Computed values

## Ti9Ge2Te16 (C2/m, monoclinic), mid pair
HSE06 results
density of states within about 0.4 eV of the Fermi level: 0.343 states/eV per atom

## CdHg2S3 (I-4m2), (100) surface, 8.3 Å film
HSE06 results
electron affinity: 4.5 eV

## InCuNiHf (P-3m1, trigonal)
r2SCAN+SOC results
density of states within about 0.4 eV of the Fermi level: 0.479 states/eV per atom

## Al7Ag4 (C2/m, monoclinic), (100) face, thickness t = 9.1 Å
LDA results
work function: 4.2 eV